Simulation summary

HSEsol run on TiFe6Ge4Si2 [P6/mmm], +3% uniaxial strain along [1-100] finished: spin polarisation in the vicinity of the Fermi level = 3.64 %
DFT (PBEsol) run on Cd6Co [R-3] (remark: doubtful) finished: spin polarisation in the vicinity of the Fermi level = -51.05 %
DFT (PBEsol) run on Mn5Fe2Co3 [P4/mmm], +2% biaxial strain in the (100) plane finished: spin polarisation in the vicinity of the Fermi level = 77.28 %, largest on-site spin moment = 2.678 μ_B, energy relative to the unstrained structure = 7.963 meV atom⁻¹, direction-averaged in-plane stress σ_ip (positive for tension) = 5.675 GPa
EV93 run on La3VSb5 [P6_3/mcm] finished: spin polarisation in the vicinity of the Fermi level = 36.51 %, largest on-site spin moment = 1.660 μ_B
GAM run on Al4Co5 [I4/mmm], on the lattice of Fe4Co5 (remark: doubtful) finished: spin polarisation in the vicinity of the Fermi level = -65.90 %
rSCAN run on MnCu4Cd5 [P4/mmm] (remark: doubtful) finished: spin polarisation in the vicinity of the Fermi level = -10.70 %
DFT (PBEsol) run on CaOsF6 [R-3m] finished: spin polarisation in the vicinity of the Fermi level = -100 %, largest on-site spin moment = 1.136 μ_B
N12 run on CuNi2VS4 [P-42m] finished: spin polarisation in the vicinity of the Fermi level = -43.19 %, largest on-site spin moment = 0.497 μ_B
r2SCAN meta-GGA run on TiNbV2Pd12 [I4/mmm] (remark: doubtful: the average over energy may be far from the value at the Fermi level itself, and can even change the other way) finished: spin polarisation in the vicinity of the Fermi level = 64.17 %
DFT (PBEsol) run on Fe2Rh3Pt2Ni [Pmm2], on the lattice of Fe2Co3Pt2Ni finished: spin polarisation in the vicinity of the Fermi level = 15.87 %, largest on-site spin moment = 2.033 μ_B
DFT (PBEsol) run on CePtIn2 [Cmcm] finished: spin polarisation in the vicinity of the Fermi level = 75.01 %, largest on-site spin moment = 0.483 μ_B
DFT (PBEsol) run on UNiGa5 [P4/mmm] (remark: not the ground state; doubtful) finished: spin polarisation in the vicinity of the Fermi level = 46.52 %, largest on-site spin moment = 0.963 μ_B
BEEF-vdW run on MoPt2Se4Te2 [Cm] finished: spin polarisation in the vicinity of the Fermi level = -11.74 %, largest on-site spin moment = 0.727 μ_B
r2SCAN meta-GGA run on Ta3VS6Se2 [P3m1] (remark: doubtful: a missing or small moment may come from starting with too little spin, or none) finished: spin polarisation in the vicinity of the Fermi level = 5.59 %
DFT (PBEsol) run on Fe2Co4Pd [R3m] finished: spin polarisation in the vicinity of the Fermi level = -58.55 %, largest on-site spin moment = 2.466 μ_B
rVV10 run on VNi7 [P-6m2], on the lattice of HfNi7 (remark: doubtful) finished: spin polarisation in the vicinity of the Fermi level = -9.16 %
r2SCAN meta-GGA run on Mn4AuSn5 [P4/mmm] finished: spin polarisation in the vicinity of the Fermi level = -27.93 %, largest on-site spin moment = 3.520 μ_B
MS-B86bl run on RbCuAlF6 [P312] finished: spin polarisation in the vicinity of the Fermi level = -100 %, largest on-site spin moment = 0.774 μ_B
r2SCAN meta-GGA run on Pd2Co3Pt2Ni [I-4m2], -1.5% biaxial strain in the (100) plane finished: spin polarisation in the vicinity of the Fermi level = -65.66 %, largest on-site spin moment = 2.232 μ_B, direction-averaged in-plane stress σ_ip (positive for tension) = -3.636 GPa
r2SCAN meta-GGA run on Sr3Cr2O8 [R-3m] finished: spin polarisation in the vicinity of the Fermi level = 100 %, largest on-site spin moment = 1.002 μ_B
AM05 run on CsRbIrCl4Br2 [I-4m2] finished: spin polarisation in the vicinity of the Fermi level = -63.52 %, largest on-site spin moment = 0.575 μ_B
DFT (PBEsol) run on MnBiO [R-3m] (remark: doubtful) finished: spin polarisation in the vicinity of the Fermi level = 48.00 %
DFT (PBEsol) run on CeCoSi [P4/nmm], +1.5% uniaxial strain along [001], other dimensions held finished: spin polarisation in the vicinity of the Fermi level = 78.24 %, largest on-site spin moment = 0.635 μ_B, energy relative to the unstrained structure = 0.963 meV atom⁻¹, uniaxial stress (+ tensile, − compressive) = 1.544 GPa
DFT (PBEsol) run on Zr2TaMn3 [P4/mmm], +1.6% uniaxial strain along [001], other dimensions held (remark: doubtful) finished: spin polarisation in the vicinity of the Fermi level = -33.16 %
DFT (PBEsol) run on Ce2O2S [P-3m1], +3% biaxial strain in the (0001) plane, other dimensions held (remark: doubtful: the average over energy may be far from the value at the Fermi level itself, and can even change the other way) finished: spin polarisation in the vicinity of the Fermi level = 93.04 %
r2SCAN meta-GGA run on Pt7Ni4 [P-1] finished: spin polarisation in the vicinity of the Fermi level = -46.28 %, largest on-site spin moment = 1.020 μ_B
DFT (PBEsol) run on Nb2Co7 [C2/m], at 15 GPa (remark: doubtful) finished: spin polarisation in the vicinity of the Fermi level = -29.78 %
rVV10 run on HfZrTi2Mn2Ru2 [P-4m2] (remark: doubtful) finished: spin polarisation in the vicinity of the Fermi level = -24.50 %
DFT (PBEsol) run on Pt7Mn4 [P-1] (remark: not the ground state) finished: spin polarisation in the vicinity of the Fermi level = 28.17 %, largest on-site spin moment = 3.648 μ_B
r2SCAN meta-GGA run on VZn2 [C2/m], on the lattice of VAu2 finished: spin polarisation in the vicinity of the Fermi level = 44.49 %, largest on-site spin moment = 2.637 μ_B
rVV10 run on samarium disulfide (SmS2) [P4/nmm] (remark: doubtful: differences from other cells or methods may come from unequal k-meshes, smearings or other settings) finished: spin polarisation in the vicinity of the Fermi level = 90.13 %
WC run on Y3CoZn2 [P4/mmm], at 3 GPa finished: spin polarisation in the vicinity of the Fermi level = -10.77 %, largest on-site spin moment = 0.698 μ_B